Task: estimate the DFT-PBEsol result for Ag2CdPbTe4 (space group No. 121).
Answer: volume 33.6 Å³/atom

Task: estimate the DFT-PBEsol result for Zr3Sc3Ru2Pd4 (space group No. 139) (-0.8% biaxial strain in the (110) plane).
Answer: lowest optical phonon at the zone centre (negative if imaginary) 72.17 cm⁻¹

Task: estimate the AM05 result for CdTlN3O6 (space group No. 146).
Answer: mean electronic relative permittivity 3.510, long-wavelength refractive index (mean over directions) 1.873 and birefringence (extraordinary less ordinary index) 0.007

Task: estimate the DFT-PBEsol result for NbAuAl (space group No. 107).
Answer: density of states within about 0.2 eV of the Fermi level 0.581 states/eV per atom, mean Fermi velocity 3.712 10⁵ m/s, shear modulus (Hill average) 63.18 GPa, Young's modulus (Hill average) 168.6 GPa, Drude plasma energy (mean over directions) 4.080 eV and Drude plasma energy (in the basal plane) 4.525 eV

Q: What does DFT-PBEsol give for PbSe2 (lead diselenide) (space group No. 140) (+0.75% uniaxial strain along [100]) (remark: without LO-TO splitting)?
A: The top optical phonon is 258 cm-1.

Q: What does DFT-r2SCAN give for ordered TiSi0.5Ge1.5 (space group No. 8)?
A: The density is 6.109 g/cm³, the mean distance to the nearest neighbour is 2.708 Å, the lattice constant a is 9.329 Å, the lattice constant b is 3.067 Å, the lattice constant c is 7.003 Å and the β of the conventional cell is 112.0 °.

Task: estimate the PBEsol+U result for CaLaPt2Zn2 (space group P-3m1) (remark: doubtful).
Answer: density of states within about 0.2 eV of the Fermi level 0.538 states/eV per atom

Task: estimate the DFT-HSE06 result for RuAuF6 (space group No. 148) (remark: not the ground state).
Answer: volume 17.5 Å³/atom

Q: What does SevenNet-l3i5 (machine-learned potential) give for AgLiHgSiSe4 (space group No. 82)?
A: The lowest optical phonon at the zone centre (negative if imaginary) is 28.98 cm⁻¹.

Q: What does DFT-HSE06 give for ordered SrAgP0.5As0.5 (space group No. 187)?
A: The computed smallest direct gap is 0.567 eV.

Q: What does DFT-r2SCAN give for Sc3SbS3 (space group No. 8) (remark: doubtful)?
A: The hole mass (harmonic mean over directions) is 1.150 m_e.

Q: What does MACE-MPA-0+D3(BJ) (machine-learned potential) give for InSbS4 (space group P2/m) (remark: doubtful: it relaxed to a cell whose proportions differ from the given one's by over 8%)?
A: The energy of formation is -0.40 eV/atom.

Q: What does r2SCAN+D3(BJ) give for Lu2O2Te (space group No. 164)?
A: The mean electron mass is 0.36 m_e.

Q: What does MVS give for L1₂-ordered Pd3Ag (-0.75% biaxial strain in the (001) plane) (remark: doubtful)?
A: The mean Fermi velocity is 2.967 10⁵ m/s.

Task: estimate the PET-OMAD-S (machine-learned potential) result for Cd2Si (space group No. 225) (remark: without LO-TO splitting).
Answer: top optical phonon 180 cm-1

Q: What does BEEF-vdW give for K2NiF4-type Ca2SiO4 (space group I4/mmm) (+1% biaxial strain in the (100) plane)?
A: The energy relative to the unstrained cell is 1.682 meV/atom and the mean in-plane stress, positive in tension is 2.728 GPa.

Task: estimate the DFT-PBEsol result for hexagonal LiO (space group P63/mmc) (+3% shear strain between [0001] and [11-20]).
Answer: static permittivity 9.5

Task: estimate the DFT-PBEsol result for YBaCuFeO5 (space group No. 99) (-1% uniaxial strain along [001]) (remark: not the ground state).
Answer: lowest optical phonon at the zone centre (negative if imaginary) 88.84 cm⁻¹

Q: What does DFT-PBEsol give for In5AlP4Sb2 (space group No. 156) (remark: without LO-TO splitting)?
A: The top optical phonon is 404 cm-1.

Task: estimate the DFT-HSE06 result for c-boron nitride (+3% shear strain between [110] and [001]).
Answer: computed band gap 5.83 eV
Measurements on unstrained BN (cubic, F-43m) find a band gap of 6.4 eV.

Task: estimate the DFT-HSE06 result for MnLi5 (space group No. 65) (remark: not the ground state; doubtful: it relaxed to a cell whose proportions differ from the given one's by over 8%).
Answer: computed band gap 0.00 eV

Q: What does DFT-PBEsol give for Rb2VMnF6 (space group No. 225)?
A: The volume is 14.5 Å³/atom.

Q: What does DFT-PBEsol give for MgCdZnSe3 (space group R3m)?
A: The hole mass (harmonic mean over directions) is 0.294 m_e, the shear modulus (Hill average) is 17.21 GPa, the Young's modulus (Hill average) is 46.59 GPa, the elastic constant C11 is 76.41 GPa and the elastic constant C12 is 42.07 GPa.

Q: What does r2SCAN+rVV10 give for ordered Sn0.5Ge0.5O2 (space group No. 109)?
A: The energy of formation is -1.88 eV/atom.